DFT results

W in place of one Ti atom in the top plane of the Si/Ti-terminated C54-TiSi2(131) surface, shortest axis a, longest axis c; RPBE on rescaled rev-vdW-DF2 geometries (remark: the same calculation in rev-vdW-DF2 missed its lab check on pure metals); energy to replace one titanium atom with tungsten using the elemental solids as reservoirs 1.13 eV; segregation energy ΔE<sub>seg</sub> referenced to a like site 4.6 Å beneath the surface (negative values favour this site) 0.59 eV